Simulation summary

trigonal RuBaSbO6 (No. 149), H_i[0], 27-atom supercell | BLYP | net spin moment of the cell: 8 μB | largest spin moment on one atom: 1.734 μB
orthorhombic ZnP2O4H4 (No. 51), Cl_O (2-fold site), substituted fraction x = 1/16 | LDA | net spin moment of the cell: 1 μB | largest spin moment on one atom: 0.473 μB